PET-OMat-S (machine-learned potential) gives Sc$_{2}$InAl$_{2}$N$_{5}$ (No. 166) (R-3m order with 25% unlike pairs) an energy relative to the R-3m order with 0% unlike pairs of -17.01 meV/atom.

revPBE+D3(BJ) gives BiSbTe$_{3}$ (No. 160) an energy relative to the R-3m order with 0% unlike pairs of 0.418 meV/atom.